Computed values

RPBE run on rhombohedral HfTi₂Nb₂N₅ (R3m) (remark: doubtful: it includes the strain energy of another functional's geometry) finished: formation energy = -1.24 eV per atom